Simulation summary

crystal & space group & system & functional & remark & result \\
\hline
elemental ruthenium (Ru) & Pm$\bar{3}$n & - & WC & - & electronic density of states near the Fermi level (within about 0.2 eV) 1.374 states/eV per atom \\
lutetium sesquitelluride (Lu$_2$Te$_3$) & R$\bar{3}$m & - & rev-vdW-DF2 & doubtful & harmonic mean of the directional hole effective masses 0.281 m0 \\
BaCaCu$_4$O$_6$ & P2$_1$/m & - & PBEsol & without LO-TO splitting & highest phonon wavenumber at q = 0 (without LO–TO splitting) 679 cm^-1 \\
TiRuBi2O8 & Amm2 & - & SevenNet-0 (machine-learned potential) & - & formation enthalpy -1.55 eV per atom \\
palladous bromide (PdBr$_2$) & Pa$\bar{3}$ & - & r²SCAN & - & electronic density of states near the Fermi level (within about 0.4 eV) 0.636 states/eV per atom; elastic stiffness coefficient c$_{11}$ 48.18 GPa; elastic stiffness coefficient c$_{12}$ 77.91 GPa; elastic stiffness coefficient c$_{44}$ 10.82 GPa \\
Pb$_3$Se$_4$ & Pbam & - & r²SCAN & - & mean atomic volume 30.6 Å3/atom \\
Ru$_4$Rh$_2$NiAl$_7$ & C2/m & - & HSE06 & - & mean atomic volume 12.9 Å3/atom \\
PdCN$_2$ & P6$_3$/mmc & - & MS1 & - & mean atomic volume 11.4 Å3/atom \\
CsLuCl2Br2 & R3m & - & r2SCAN+rVV10 & - & harmonic mean of the directional hole effective masses 1.887 m0 \\
BaMg2P2O8 & P-3 & -1% biaxial strain in the (0001) plane & r²SCAN & - & strain energy per atom 1.362 meV atom⁻¹; average in-plane stress (tensile positive) -1.193 GPa \\
ZnIn$_2$SnSb$_4$ & Pmm2 & - & HSE06 & doubtful: it includes the strain energy of another functional's geometry & configurational energy (I$\bar{4}$2m ordering taken as zero) 20.82 meV atom⁻¹ \\
zinc fluorotitanate (ZnTiF$_6$) & Fm$\bar{3}$m & - & GW (G0W0 from r2SCAN) & doubtful: the step to a band edge, which was taken from another method's bands, may not hold here & calculated direct gap E$_g$,dir 8.653 eV \\